Simulation summary

La$_2$Cu$_2$AlGa$_5$ intermetallic (space group Amm2, #38), uniaxial strain ∥ [001]: +2.4%; PBEsol; electronic density of states near the Fermi level (within about 0.2 eV) 0.318 states/eV per atom; E(ε) − E(0) 2.963 meV atom⁻¹; uniaxial stress (+ tensile, − compressive) 1.956 GPa
Np$_2$Rh$_2$Al intermetallic (space group P4/mbm, #127); PBEsol; bulk elastic modulus 134 GPa